DFT results

MACE-MPA-0 (machine-learned potential) gives PdSi (001) (P2_13) (7.2 Å thick) a surface energy of 0.74 J/m2.